## Ag2 Cu1 Sb1 Te4 [I-42m, tetragonal]
PBEsol results
C33: 60.48 GPa
C44: 18.20 GPa
ν (Hill average): 0.399
longitudinal acoustic velocity (polycrystalline average): 3.235 km/s
v_t (polycrystal): 1.324 km/s
Debye temperature (elastic): 143.2 K

## LaAlO3 [Imma]
r2SCAN results
remark: without LO-TO splitting
maximum zone-center phonon frequency (no LO-TO splitting): 768 1/cm

## Ag5 Al1 [P4/mmm, tetragonal], +1.5% [100] uniaxial strain
r2SCAN results
wavenumber of the lowest-lying optical phonon at the Brillouin zone centre (negative if imaginary): 56.69 1/cm

## Ba1 Ge3 Rh1 [I4mm, tetragonal]
r2SCAN results
average DOS within approximately ±0.2 eV of the Fermi level: 0.375 states/eV per atom
free-carrier plasma energy averaged over all directions: 3.934 eV
in-plane Drude plasma frequency: 3.768 eV
c-axis Drude plasma frequency: 4.247 eV
⟨ρλ⟩ (orientational average): 20.25 10⁻¹⁶ Ω m²
bulk resistivity × MFP, basal plane: 22.58 10⁻¹⁶ Ω m²

## Cu1 Sb3 Ta2 [P-4m2, tetragonal]
LDA results
wavenumber of the lowest-lying optical phonon at the Brillouin zone centre (negative if imaginary): 85.95 1/cm

## Hf2 Pd3 Zn6 Zr1 [Imm2, orthorhombic]
HSE06 results
average DOS within approximately ±0.4 eV of the Fermi level: 0.345 states/eV per atom

## NaAlS2 [R-3m]
AM05 results
remark: without LO-TO splitting
maximum zone-center phonon frequency (no LO-TO splitting): 436 1/cm

## Co1 Ga1 Ge1 [F-43m, cubic]
PBEsol results
incompressibility: 140 GPa

## Hg1 Mg1 Te4 Zn2 [I-42m, tetragonal]
r2SCAN results
effective mass of electrons: 0.12 mₑ

## ordered Ti0.5Zr0.5Zn [Fm-3m, cubic]
PBEsol results
formation enthalpy: -0.24 eV per atom

## Cd2Mg2SSe3 [P3m1]
HSE06 results
formation enthalpy: -1.10 eV per atom

## Al2 Ga1 Lu2 N5 [R-3m, rhombohedral], -3.6% strain along the [1-100] axis, no transverse cell relaxation
PBE0 results
calculated E_g^dir: 3.498 eV

## As1 Au1 Ba2 [R-3m, rhombohedral]
PBEsol results
calculated band gap: 0.58 eV

## Cs2 Mg1 Pb1 S1 Se3 [Cm, monoclinic]
HSE06 results
calculated band gap: 2.14 eV

## Pd1 Sr1 Zn4 [F-43m, cubic]
r2SCAN results
atomic volume: 17.1 Å3/atom

## Mg2 Pb1 Sn1 Te4 [P2/m, monoclinic]
r2SCAN results
formation enthalpy: -0.66 eV per atom